Simulation summary

Within r2SCAN, Al vacancy in Ru2Al3 (space group I4/mmm) (the 4e Al site) is found to have a defect relaxation volume (245-site supercell) of -6.0 Å³ and a distance from the vacancy to the nearest Ru atom of 2.48 Å.
Within r²SCAN+rVV10, Ag(111) slab, initially bare, with I surface coverage of 3.5 atoms per square nanometre (0.86 nm² supercell) is found to have a number of broken back bonds per cell of 0.0.